At the optB88-vdW//rev-vdW-DF2 level, cyclo[CH(SiH<sub>3</sub>)CHCHCHCH]* → cyclo[CH(SiH<sub>2</sub>)CHCHCHCH]* + H* on C54-type TiSi<sub>2</sub>(111) with Si termination (remark: not checked against measurements) shows a reaction energy with each species adsorbed separately of -0.29 eV. At the optB88-vdW//rev-vdW-DF2 level, scission of surface-bound Mo(CO)(NO) into surface-bound Mo(NO) and CO on Mo(110) (remark: this method puts whole depositions too far uphill; a ligand is bound by another atom than usual) shows a reaction energy with each species adsorbed separately of 0.60 eV. According to RPBE//rev-vdW-DF2, the reaction Ir(cyclo[CCH2CH2CHCHCH2CH2CH])(EtCp)* → Ir(EtCp)* + cyclo[CCH2CH2CHCHCH2CH2CH]* on Ir(211) (remark: this method puts whole depositions too far uphill) has a reaction energy with each species adsorbed separately of -0.86 eV. According to rev-vdW-DF2//r2SCAN+rVV10, the reaction [C2H3O2]* + HfCp(OMe)3 → OMe* + [C2H3O2]Hf(C5H5)(OMe)2 (HfCp(OMe)3 = (cyclopentadienyl)trimethoxohafnium) at a full inhibitor layer of acetic acid (bound by AcOH + NH2* → C2H3O2* + NH3; 4.3 per nm²) on amorphous Si<sub>3</sub>N<sub>4</sub>, surface groups: 4.3 NH<sub>2</sub>/nm² + 4.3 NH/nm² (slab cell with a surface area of 1.16 nm²) (remark: not checked against measurements; its edge-sharing tetrahedra may be unusually reactive; one patch of a glass that a learned potential made; the by-product is still bonded; the slab has a lower form) has a ΔE (separated reactants → intermediate with by-product still attached) of 0.39 eV. At the RPBE//rev-vdW-DF2 level, the decomposition of surface-bound SiI<sub>2</sub>N(CH<sub>3</sub>)<sub>2</sub> to surface-bound N(CH<sub>3</sub>)<sub>2</sub> and SiI<sub>2</sub> on silicon-terminated tetragonal WSi<sub>2</sub>(112) (remark: not checked against measurements; a pose with a barely broken bond is lower) shows a reaction energy with each species adsorbed separately of -0.39 eV. At the rev-vdW-DF2 level, the BI(a) → B(a) + I(a) dissociation step on the Cu(111) facet (remark: not checked against measurements) shows a reaction energy with each species adsorbed separately of 0.31 eV. At the HSE06-D3(BJ)//r2SCAN+rVV10 level, the reaction O-H* + MoOCl4 → O-MoOCl3* + HCl at a full inhibitor layer of acetic acid (bound by AcOH + OH* → C2H3O2* + H2O; 5.4 per nm²), less one molecule per cell, on amorphous Al2O3 with 7.2 OH per nm² (1.11 nm² cell) (remark: not checked against measurements; a surface atom is drawn up, over an unknown barrier; one patch of a glass that a learned potential made; the reference layer relaxed to a lower form; the slab has a lower form) shows a ΔE<sub>rxn</sub> (separated reactants → adsorbed products) of 0.36 eV and an E(separated products) − E(separated reactants) of 0.48 eV. According to rev-vdW-DF2, the dissociation of CNH<sub>2</sub>* into CNH* and H* on the Si-terminated HfSi(210) surface (lattice parameters b < c < a) (remark: not checked against measurements) has a reaction energy with each species adsorbed separately of 0.16 eV. At the HSE06-D3(BJ)//r2SCAN+rVV10 level, the reaction SiH2* → SiH* + H* (decomposition of an adsorbed fragment; the group's H moves to a surface Si atom that is two bonds from its site) bridging the two atoms of one dimer (Si and Si) on otherwise unpassivated Si(001)-(2×1) (lateral cell area of 2.36 nm²) (remark: not checked against measurements; the path was followed in a higher electronic state) shows an energy of reaction of 0.14 eV. According to optB88-vdW//rev-vdW-DF2, the reaction Mo((CH3)3CNH2)(NH2)* → Mo(NH2)* + (CH3)3CNH2* on Mo/N-terminated β-Mo2N(001) (remark: this method puts whole depositions too far uphill) has a reaction energy with each species adsorbed separately of 0.08 eV. At the RPBE//rev-vdW-DF2 level, the reaction Ti(Cp)* → Ti* + (Cp)* on N/Ti-terminated TiN(100) (remark: this method puts whole depositions too far uphill) shows a reaction energy with each species adsorbed separately of 2.39 eV. At the r2SCAN+rVV10 level, the reaction Si-O + HF → Si-F + H-O of one molecule with one Si-O bond in amorphous SiOCN with 11% H (modelled as Si40O40N18C10H14) (mean over 3 typical bonds) (remark: this method missed its lab check on reaction energies; the glass is a bond-switching model; at some sites the attacked bond doesn't fully break) shows a reaction energy relative to the gas-phase molecule and the pristine glass (negative = exothermic) of 0.44 eV.